Computed values

1. Hf₃MgN (space group Cmcm): r2SCAN formation energy -0.74 eV per atom
2. Ru₄W₁₁ (space group P4₂/mnm): r2SCAN magnetic moment 0.00 μB per atom
3. (112̄2)-oriented Al₆Pt₄Sm surface (space group P6̄m2): r2SCAN surface energy 1.59 J/m²
4. Rb2KGdI6 (space group C2): r2SCAN+rVV10 volume 48.9 Å³ per atom
5. BiIn28Ga3O48 (space group P-1): r2SCAN density 7.09 g/cm³, energy above competing phases 24 meV/atom, cohesive energy 4.51 eV/atom
6. Ni₇Si₃ (space group C2/m): r2SCAN bulk modulus 217 GPa
7. (110)-oriented ZnMg₂O₃ surface (space group Cmc2₁): the study of adsorption in HSE06+D4 (starting from r2SCAN's structures) (remark: at this coverage) adsorption energy of H by HSE06+D4 0.766 eV
8. SnBa₃O₅ (space group Amm2): r2SCAN magnetic moment 0.00 μB per atom
9. (001)-oriented Co₂Se₂ICl surface (space group Pmm2): r2SCAN+rVV10 surface energy 0.16 J/m²
10. (011)-oriented Au₆Cu₅ surface (space group Immm): LDA surface energy 1.43 J/m²
11. (010)-oriented Sn₃Ca₇O₂ surface (space group Cmmm): r2SCAN work function 3.51 eV
12. tetragonal perovskite TiPbO₃: PBEsol formation energy -2.38 eV per atom; vs lab value: formation enthalpy -286.5 kcal/mol (distorted CaTiO3 type, 298 K)
13. V₅SiC₂ (space group Immm): r2SCAN bulk modulus 245 GPa
14. (102)-oriented Al₃NiTi₂ surface (space group P4/mmm), nonmagnetic calculation: r2SCAN surface energy 2.05 J/m²
15. Cu₃TlS₃ (space group Pm3̄n): r2SCAN bulk modulus 75 GPa
16. La₃CaTe₄ (space group Cmmm): r2SCAN+rVV10 bulk modulus 55 GPa
17. CdIn4As4S (space group R3m), (11-20) surface: r2SCAN+rVV10 surface energy 0.66 J/m²
18. (021̄)-oriented Fe₅P₄O₁₆ surface (space group P1̄): r2SCAN surface energy 0.65 J/m²
19. (114)-oriented Sn₂BeMgP₄ surface (space group I4̄): r2SCAN (remark: may be polar) surface energy 0.91 J/m²
20. Sn₁₁AuBa₄O₁₆ (space group P1): r2SCAN shear modulus 15 GPa, Young's modulus 39 GPa
21. (110)-oriented ordered CdTe₀.₈₇₅S₀.₁₂₅ surface (space group F4̄3m): r2SCAN surface energy 0.27 J/m²
22. NbNiO₄ (space group C2/m): r2SCAN density 4.96 g/cm³, energy above competing phases 61 meV/atom, cohesive energy 5.82 eV/atom, states at Fermi level 0.30 per eV per atom
23. Zn₃Hf₃N (space group Fd3̄m), native N interstitial: r2SCAN binding energy of one added N atom 3.60 eV, volume that one added N atom takes up 2.8 Å³, change of the cell's net moment with one N atom added 2.39 μB
24. D03 W₃Ta, interstitial Be: r2SCAN binding energy of one added Be atom -4.02 eV, volume that one added Be atom takes up 11.5 Å³, change of the cell's net moment with one Be atom added 0.00 μB